DFT results

Compound & Symmetry & System & Theory & Remark & Result \\
\hline
clean (110) surface of molybdenum & - & band of the rock of NH2 bonded to two Mo (mixed with the twist of NH2 bonded to two Mo; 2 modes per cell) at the reacting site after the step N2H4 → NH2* + NH2* (N2H4 dissociates at its N-N bond), in-plane cell area of 1.1 nm² & DFT (PBEsol) & such values missed their lab check in r2SCAN+rVV10; the product may have lower forms & harmonic wavenumber (intensity-weighted mean) 593 cm-1 \\
amorphous GaZnO_x (Ga/Zn = 2/1) & - & Ga atom (bonded to 4 O; to 5 O without the defect; 2.61 Å from the defect) at interstitial H (charge -1; as H on metal; nearest metals Ga at 1.5 Å, Ga at 2.6 Å, Ga at 2.8 Å, Ga at 3.1 Å and Zn at 3.1 Å) & LAK on r2SCAN geometries & such values missed their lab check; a learned potential made the glass; usually not the lowest form at this charge; includes a lasting rearrangement of the glass & quadrupole coupling C_Q of ⁷¹Ga -17.2 MHz \\
reaction Mo(PF3)* → Mo* + PF3* on Si-terminated hexagonal MoSi2(10-11) & - & - & optB88-vdW//rev-vdW-DF2 & this method puts whole depositions too far uphill & reaction energy (each species adsorbed separately) 0.17 eV \\
dissociation of adsorbed CO$_{2}$ into CO* and O* on the Ni/Si-terminated (111) surface of NiSi at a CO precoverage of 8.6 nm⁻² & - & in-plane cell area 1.16 nm² & optB88-vdW//rev-vdW-DF2 & not checked against measurements; the layer rearranges into a higher form than its reference, and a lower one may exist; the surface itself rearranges & reaction energy (each species adsorbed separately) -0.38 eV \\
hydroxylated α-Al2O3(0001), with 15.3 bridging OH per nm² & - & reaction O-H* + Ga(NMe2)3 → O-Ga(NMe2)2* + HNMe2 (first ligand exchange), 1.37 nm² cell & r2SCAN+rVV10 & - & zero-point correction to the activation barrier (from the adsorbed state) 0.00 eV; zero-point correction to the transition-state energy (relative to the separated reactants) 0.03 eV; zero-point correction to the adsorption energy before reaction 0.03 eV \\
product complex of the gas-phase ligand exchange Sc(N(CH3)2)3 + AlCl3 → Sc(N(CH3)2)2Cl + Al(N(CH3)2)Cl2 & - & total electron spin 0 & PW6B95-D3(BJ)//ωB97X-D3(BJ) & not checked against measurements & enthalpy at 298 K relative to the separated reactants -350.4 kJ/mol \\
NbSi$_{2}$ & P6$_{2}$22 & free-standing [10$\bar{1}$0] nanowire (d = 0.97 nm), 42 atoms/cell, cell formula Nb$_{14}$Si$_{28}$ & PBEsol on rescaled r2SCAN geometries & this method missed its lab check on elements' work functions & work function 4.23 eV \\
interfacial Ni in the Mo(110)/N-TaN(0001) coincidence interface (N-terminated TaN, WC structure type) & - & ground-state solute site, one solute per 1.05 nm² of interface, lattice-matched at 15:14 surface cells with a 0.4° twist, TaN strained by 1.4% and -0.7% & r2SCAN meta-GGA & an idealized interface, with no sites tried inside the TaN & shortest Ni-Mo distance from the solute 2.63 Å; shortest Ni-N distance from the solute 3.60 Å; Bader charge of the Ni solute -0.52 e; Hirshfeld magnetic moment of the Ni solute 0.00 μB; Voronoi volume of the Ni solute 15.5 Å³ \\